Computed values

Compound, System, Method, Remark, Result
"cleavage of fluorine from surface-bound TaF2, with TaF and F both staying adsorbed, on TaSi2(10-12) terminated by silicon", -, RPBE//rev-vdW-DF2, this method puts whole depositions too far uphill, ΔE_r (each adsorbed species calculated separately) -0.18 eV
wurtzite-structure Al0.67Sc0.33N with 8.33% of its cation sites occupied by B, "biaxially strained (-1%) (0001) film, single Al28Sc16B4N48 SQS, coherent polarization reversal through the layered hexagonal phase", DFT (LDA), -, "ferroelectric polarization P_s along c, half of the total reversal 2P_s 103.3 μC/cm2"